[r²SCAN] trigonal SnGe5O12(10-13) surface (P-31m, No. 162) (remark: may be polar): surface energy σ = 1.6 J m⁻²
[r2SCAN+rVV10] monoclinic RhTe3 (P2_1/c, No. 14): enthalpy of formation = -0.4 eV atom⁻¹
[Boltzmann equation in r2SCAN+rVV10] Mg6As3P (P-3m1), temperature: 300: isotropic average of the lattice thermal conductivity tensor at 300 K (Boltzmann transport, r2SCAN meta-GGA) = 1.29 W/m·K, worst-direction phonon thermal conductivity kph at 300 K (Boltzmann transport, r2SCAN) = 1.24 W/m·K, lattice thermal conductivity anisotropy ratio κ_max/κ_min at 300 K (BTE, r2SCAN) = 1.12, r2SCAN BTE mode-averaged phonon linewidth normalized by frequency at 300 K = 6.04 %, off-diagonal share of the lattice thermal conductivity at 300 K from r2SCAN Boltzmann transport = 31.37 %
[r²SCAN] hexagonal ZrLiSe2(0001) surface (P6_3/mmc, No. 194): valence band maximum below the vacuum level = 2.5 eV
[HSE06] cuprite (Cu2O): calculated Eg = 2.1 eV; vs experiment: band gap = 2.1 eV (298 K)
[r²SCAN] orthorhombic Cu3Ge: root mean square Fermi velocity = 9.19 10⁵ m/s, plasma frequency along the a axis = 6.76 eV, b-axis plasma energy ħω_p = 7.64 eV, plasma frequency for light polarized along c = 6.21 eV
[r2SCAN, for the best-conducting or the mean polarisation] Sc12Hf4N15 (Im-3m) (remark: above a zero of ε1 at 2.08 eV that is too damped to count): Epl of the lowest plasmon mode (best-conducting or average polarization) = 14.33 eV
[r2SCAN+rVV10] AlP (P42/mnm), (100) surface: surface energy σ = 0.8 J m⁻²